{"formula": "(0 1 0) AsBaSb surface", "sg": "P2_1/m, #11", "case": "t_film = 4.3 Å", "xc": "DFT (PBEsol)", "surface energy [J/m²]": 0.53}
{"formula": "CuGaTe2 (copper gallium telluride)", "sg": "P3m1, #156", "case": "(11-20) surface, t_film = 6.4 Å", "xc": "PET-OMat-S (machine-learned potential)", "surface energy [J/m²]": 0.23}
{"formula": "ZrTi4Ir intermetallic", "sg": "C2/m, #12", "case": "(1 0 0) surface, t_film = 16.1 Å", "xc": "hybrid DFT (HSE06)", "remark": "doubtful: it includes the strain energy of another functional's geometry", "surface energy [J/m²]": 2.41}
{"formula": "Nb2C", "sg": "P-3m1", "case": "(10-10) surface, 8.1 Å film", "xc": "DFT (PBEsol)", "surface energy [J/m²]": 3.36}
{"formula": "Ni3Te2Se4", "sg": "C2/m", "case": "(110) surface, 3.6 Å film", "xc": "DFT-LDA", "remark": "doubtful: it includes the strain energy of another functional's geometry", "surface energy [J/m²]": 0.75}
{"formula": "SrPdSb", "sg": "P-6m2", "case": "(11-20) surface, 9.1 Å film", "xc": "DFT (r2SCAN)", "surface energy [J/m²]": 0.93}
{"formula": "V4Ru4Ni5 intermetallic", "sg": "I4/m, #87", "case": "(1 0 0) surface, t_film = 9.2 Å", "xc": "DFT (r2SCAN)", "surface energy [J/m²]": 2.99}
{"formula": "BaRuZnP (barium ruthenium zinc phosphide)", "sg": "P4/nmm, #129", "case": "(1 0 0) surface, t_film = 5.9 Å", "xc": "r²SCAN+SOC", "remark": "doubtful: it includes the strain energy of another functional's geometry", "surface energy [J/m²]": 0.93}
{"formula": "(11-20) CMgN2 surface", "sg": "P6_3/mmc, #194", "case": "t_film = 6.5 Å", "xc": "WC", "remark": "doubtful: it includes the strain energy of another functional's geometry", "surface energy [J/m²]": 0.89}
{"formula": "(1 0 0) BrK3O surface", "sg": "P4/mbm, #127", "case": "t_film = 10.9 Å", "xc": "r²SCAN+D3(BJ)-ATM", "surface energy [J/m²]": 0.37}
{"formula": "(0 1 0) Au2BaGeTe4 surface", "sg": "I222, #23", "case": "t_film = 11.9 Å", "xc": "r²SCAN+SOC", "remark": "doubtful: it includes the strain energy of another functional's geometry", "surface energy [J/m²]": 0.16}
{"formula": "(11-20) HLaO surface", "sg": "R-3m, #166", "case": "t_film = 4.0 Å", "xc": "DFT (r2SCAN)", "surface energy [J/m²]": 0.82}
{"formula": "(1 0 0) IO2PbSb surface", "sg": "Cmcm, #63", "case": "t_film = 5.7 Å", "xc": "DFT (r2SCAN)", "surface energy [J/m²]": 0.39}
{"formula": "Cs2KCrBr6 (cesium potassium chromium bromide)", "sg": "Fm-3m, #225", "case": "(1 1 0) surface, t_film = 11.8 Å", "xc": "DFT (PBEsol)", "surface energy [J/m²]": 0.17}
{"formula": "CsRbCaCl4", "sg": "I4mm", "case": "(100) surface, 10.6 Å film", "xc": "DFT (r2SCAN)", "surface energy [J/m²]": 0.19}
{"formula": "TaV2Fe3 intermetallic", "sg": "P4/mmm, #123", "case": "(1 0 1) surface, t_film = 10.7 Å", "xc": "r²SCAN+rVV10", "surface energy [J/m²]": 3.54}
{"formula": "CdSnO3", "sg": "P21/m", "case": "(010) surface, 11.4 Å film", "xc": "DFT-LDA", "remark": "doubtful: it includes the strain energy of another functional's geometry", "surface energy [J/m²]": 1.32}
{"formula": "Na2CdTiO4 (sodium cadmium titanium oxide)", "sg": "I-4, #82", "case": "(1 0 0) surface, t_film = 12.7 Å", "xc": "MS-PBEl", "remark": "doubtful: it includes the strain energy of another functional's geometry", "surface energy [J/m²]": 0.82}
{"formula": "Hf3MnIr2 intermetallic", "sg": "P4/mmm, #123", "case": "(1 1 0) surface, t_film = 6.9 Å", "xc": "HSE03", "remark": "doubtful: it includes the strain energy of another functional's geometry", "surface energy [J/m²]": 1.44}
{"formula": "NaAg2TlSe2 (sodium silver thallium selenide)", "sg": "P-3m1, #164", "case": "(11-20) surface, t_film = 11.1 Å", "xc": "DFT (r2SCAN)", "surface energy [J/m²]": 0.36}
{"formula": "(1 1 0) B2 IrSc surface", "case": "t_film = 6.8 Å", "xc": "hybrid DFT (HSE06)", "remark": "doubtful: it includes the strain energy of another functional's geometry", "surface energy [J/m²]": 2.12}
{"formula": "TaO2 (tantalum oxide)", "sg": "P2_1/c, #14", "case": "(0 0 1) surface, t_film = 5.1 Å", "xc": "SG4", "remark": "doubtful: it includes the strain energy of another functional's geometry", "surface energy [J/m²]": 0.94}
{"formula": "BaIrIn2", "sg": "Cmcm", "case": "(110) surface, 4.1 Å film", "xc": "DFT (PBEsol)", "surface energy [J/m²]": 0.83}
{"formula": "MgHgTe2 (magnesium mercury telluride)", "sg": "Pmn2_1, #31", "case": "(1 0 0) surface, t_film = 9.2 Å", "xc": "DFT (r2SCAN)", "surface energy [J/m²]": 0.26}
{"formula": "CsAlTe2 (cesium aluminum telluride)", "sg": "I4/mcm, #140", "case": "(1 0 1) surface, t_film = 13.9 Å", "xc": "vdW-DF3-opt2", "remark": "doubtful: it includes the strain energy of another functional's geometry", "surface energy [J/m²]": 0.35}
{"formula": "GaAl4P4As", "sg": "Cm", "case": "(010) surface, 7.8 Å film", "xc": "PBEsol+D3", "remark": "doubtful: it includes the strain energy of another functional's geometry", "surface energy [J/m²]": 1.07}
{"formula": "(11-20) Eu2O2S surface", "sg": "P-3m1, #164", "case": "t_film = 3.8 Å", "xc": "DFT (r2SCAN)", "remark": "doubtful: it includes the strain energy of another functional's geometry", "surface energy [J/m²]": 1.03}
{"formula": "IrNiGe2 (iridium nickel germanide)", "sg": "Pmc2_1, #26", "case": "(0 1 0) surface, t_film = 11.9 Å", "xc": "PET-OMat-S (machine-learned potential)", "surface energy [J/m²]": 2.08}
{"formula": "RbCuCl3 (rubidium copper chloride)", "sg": "I4/mmm, #139", "case": "(1 0 0) surface, t_film = 6.8 Å", "xc": "MACE-MPA-0 (machine-learned potential)", "surface energy [J/m²]": 0.08}
{"formula": "In2GaTe3 (indium gallium telluride)", "sg": "I4/mmm, #139", "case": "(1 0 0) surface, t_film = 6.4 Å", "xc": "DFT-LDA", "remark": "doubtful: it includes the strain energy of another functional's geometry", "surface energy [J/m²]": 0.54}
{"formula": "(11-20) LiNbO3-type MgO3Ti surface", "sg": "R3c, #161", "case": "t_film = 10.1 Å", "xc": "DFT (PBEsol)", "surface energy [J/m²]": 1.42}
{"formula": "K4ZnSb2 (potassium zinc antimonide)", "sg": "R-3m, #166", "case": "(10-10) surface, t_film = 8.6 Å", "xc": "BEEF-vdW", "remark": "doubtful: it includes the strain energy of another functional's geometry", "surface energy [J/m²]": 0.32}